Simulation summary

rhombohedral Bi$_2$Se$_3$ [R-3m] was studied in optB86b-vdW, where its density equals 7.50 g/cm³ and its energy above competing phases equals -69 meV/atom. In experiments on it, the density is 7.51 g/cm³ (tetradymite).